First-principles data

Al3Ru4W in I4/mmm, -0.75% axial strain in the [100] direction by r2SCAN -> density of states N(E) averaged over approximately EF ± 0.2 eV 0.295 states/eV per atom, uniaxial stress σ (positive in tension) -2.666 GPa
PtRh2Ru in P4/mmm by mBEEF -> density of states N(E) averaged over approximately EF ± 0.2 eV 0.909 states/eV per atom, avg. Fermi velocity vF 5.388 10⁵ m/s
Al4AsN2P in I-42m by HLE17 -> density of states N(E) averaged over approximately EF ± 0.2 eV 0.108 states/eV per atom
As3CuHf2 in P-4m2 by PBEsol -> density of states N(E) averaged over approximately EF ± 0.2 eV 0.385 states/eV per atom, Hill shear modulus 55.31 GPa, E_Hill 145.1 GPa, stiffness matrix element C11 203.5 GPa, stiffness matrix element C12 97.22 GPa, stiffness matrix element C13 86.17 GPa
HfN4VZr2 in Pmmm by BEEF-vdW -> density of states N(E) averaged over approximately EF ± 0.2 eV 0.508 states/eV per atom, maximum local spin moment 0.000 μ_B
Nb3Te2 in I4/mmm, +2% biaxial strain in the (001) plane by r2SCAN+D3(BJ) -> density of states N(E) averaged over approximately EF ± 0.2 eV 0.505 states/eV per atom, mean in-plane normal stress in the tension-positive convention 5.188 GPa
MgYCu2 in Fm-3m by revTPSS -> density of states N(E) averaged over approximately EF ± 0.2 eV 0.812 states/eV per atom, avg. Fermi velocity vF 4.511 10⁵ m/s
Au2Cu3In in P-62m by HSE06 -> density of states N(E) averaged over approximately EF ± 0.2 eV 0.275 states/eV per atom
Ca4MgSr in P4/mmm by PBEsol -> density of states N(E) averaged over approximately EF ± 0.2 eV 1.156 states/eV per atom, Hill shear modulus 7.55 GPa, E_Hill 19.92 GPa, stiffness matrix element C11 25.11 GPa, stiffness matrix element C12 14.70 GPa, stiffness matrix element C13 16.79 GPa
AsBIn3P3 in R3m by LDA -> density of states N(E) averaged over approximately EF ± 0.2 eV 0.054 states/eV per atom
CuScY2 in P4mm by LDA -> density of states N(E) averaged over approximately EF ± 0.2 eV 1.287 states/eV per atom, avg. Fermi velocity vF 2.598 10⁵ m/s
N4Sc3Zr in Cmmm, using the Sc3TiN4 cell parameters by PBEsol -> density of states N(E) averaged over approximately EF ± 0.2 eV 0.136 states/eV per atom
Nb7W in I4/mmm by r2SCAN -> density of states N(E) averaged over approximately EF ± 0.2 eV 1.232 states/eV per atom
CNTaV3 in Imm2 by OFR2 -> density of states N(E) averaged over approximately EF ± 0.2 eV 0.764 states/eV per atom
AlZn3 in R-3m by HISS -> density of states N(E) averaged over approximately EF ± 0.2 eV 0.233 states/eV per atom, avg. Fermi velocity vF 15.93 10⁵ m/s
AuIn2 in P4/mmm, on the lattice of PdIn2 by PBEsol -> density of states N(E) averaged over approximately EF ± 0.2 eV 0.273 states/eV per atom, direction-averaged Drude plasma frequency 6.858 eV, ωp (basal plane) 7.310 eV, c-axis unscreened plasma energy 5.848 eV, (ρλ)_avg over directions 12.99 10⁻¹⁶ Ω m², ab-plane ρ × λ 11.74 10⁻¹⁶ Ω m²
SbScSr in I4/mmm by SG4 -> density of states N(E) averaged over approximately EF ± 0.2 eV 1.302 states/eV per atom, Hill shear modulus 28.21 GPa, E_Hill 70.51 GPa, stiffness matrix element C11 82.23 GPa, stiffness matrix element C12 33.48 GPa, stiffness matrix element C13 25.74 GPa
SiSr2Zn in Amm2 by MS2 -> density of states N(E) averaged over approximately EF ± 0.2 eV 0.586 states/eV per atom, avg. Fermi velocity vF 2.509 10⁵ m/s
GaNi4Ti in F-43m, using the ZrNi4Ga cell parameters by r2SCAN -> density of states N(E) averaged over approximately EF ± 0.2 eV 0.885 states/eV per atom, direction-averaged Drude plasma frequency 2.955 eV, (ρλ)_avg over directions 14.76 10⁻¹⁶ Ω m²
Ag5SrZn in I-4m2 by PBEsol -> density of states N(E) averaged over approximately EF ± 0.2 eV 0.408 states/eV per atom, Hill shear modulus 19.64 GPa, E_Hill 54.52 GPa, stiffness matrix element C11 98.80 GPa, stiffness matrix element C12 87.13 GPa, stiffness matrix element C13 53.12 GPa
C5Si2TiW2 in R3m, +3% axial strain in the [0001] direction by MS1 -> density of states N(E) averaged over approximately EF ± 0.2 eV 0.328 states/eV per atom
As3BGa4Sb2 in R3m, using the Al4BAs3Sb2 cell parameters by SG4 -> density of states N(E) averaged over approximately EF ± 0.2 eV 0.072 states/eV per atom
CSe2TaV in P3m1, using the TaNbCSe2 cell parameters by LDA -> density of states N(E) averaged over approximately EF ± 0.2 eV 0.251 states/eV per atom
Cu2STe in I-42d by PBEsol -> density of states N(E) averaged over approximately EF ± 0.2 eV 0.652 states/eV per atom, Hill shear modulus 7.79 GPa, E_Hill 22.63 GPa, stiffness matrix element C11 82.97 GPa, stiffness matrix element C12 76.96 GPa, stiffness matrix element C13 77.73 GPa